Calculated properties

With r²SCAN+rVV10, we obtain for a free-standing brookite TiO<sub>2</sub> nanosheet with (001) faces and 6 cation layers (indexed with a = 9.2 Å, b = 5.4 Å, c = 5.1 Å, 1 × (3 O → 2 N) per face per 50 Å² cell) (remark: not checked against measurements) a mean Bader charge of the cations in cation layer 1, counted inward from the surface and averaged over the two faces of 2.18 e, a mean Bader charge of the cations in cation layer 2, counted inward from the surface and averaged over the two faces of 2.31 e and a mean Bader charge of the cations in cation layer 3, counted inward from the surface and averaged over the two faces of 2.34 e. With r²SCAN+rVV10, we obtain for a free-standing (010) film of 10 cation layers cut from β (C2/m) Ga2O3 (indexed on a 12.2 × 3.0 × 5.8 Å cell, with 2 × (O replaced by 2 Cl) on each face per 69 Å² cell) (remark: not checked against measurements) a mean Bader charge of the cations in cation layer 1, counted inward from the surface and averaged over the two faces of 1.82 e, a mean Bader charge of the cations in cation layer 2, counted inward from the surface and averaged over the two faces of 1.92 e, a mean Bader charge of the cations in cation layer 3, counted inward from the surface and averaged over the two faces of 1.96 e, a mean Bader charge of the cations in cation layer 4, counted inward from the surface and averaged over the two faces of 1.95 e and a mean Bader charge of the cations in cation layer 5, counted inward from the surface and averaged over the two faces of 1.96 e.